First-principles data

In3Ga5Sb5As3 (Pmm2, #25) (+1.5% biaxial strain in the (100) plane, other dimensions held) was studied in GGA-PBEsol, where its E_strain equals 4.736 meV per atom and its mean in-plane stress σ∥ (positive = tensile) equals 1.762 GPa.

Within r²SCAN, Mg2V2O7 (P-1, #2) (+3% biaxial strain in the (001) plane, other dimensions held) is found to have an E_strain of 14.14 meV per atom and a mean in-plane stress σ∥ (positive = tensile) of 5.660 GPa.

Within r2SCAN+rVV10, GeAs2Te4 (R-3m, #166) (-1% uniaxial strain along [11-20]) is found to have an E_strain of 0.702 meV per atom and a stress along the uniaxial loading direction (positive for tension) of -0.832 GPa.

Within PET-OMat-S (machine-learned potential), Ru2AgCu5 (P3m1, #156) (+3% uniaxial strain along [0001]) is found to have an E_strain of 7.210 meV per atom and a stress along the uniaxial loading direction (positive for tension) of 5.753 GPa.

Within GGA-PBEsol, ullmannite-type IrBiS (-1.2% uniaxial strain along [001]) is found to have an E_strain of 2.139 meV per atom and a stress along the uniaxial loading direction (positive for tension) of -2.979 GPa.

Pt3O8 (R-3, #148) (+2% biaxial strain in the (0001) plane) was studied in PET-OMAD-S (machine-learned potential), where its E_strain equals 7.110 meV per atom and its mean in-plane stress σ∥ (positive = tensile) equals 5.011 GPa.

Within MACE-MPA-0 (machine-learned potential), Fe3B (Pnma, #62) (+1.5% uniaxial strain along [001], other dimensions held) is found to have an E_strain of 2.052 meV per atom and a stress along the uniaxial loading direction (positive for tension) of 4.393 GPa.

Within PET-OMAD-S (machine-learned potential), Rh2Pt5 (C2/m, #12) (+2% uniaxial strain along [100]) is found to have an E_strain of 3.729 meV per atom and a stress along the uniaxial loading direction (positive for tension) of 3.994 GPa.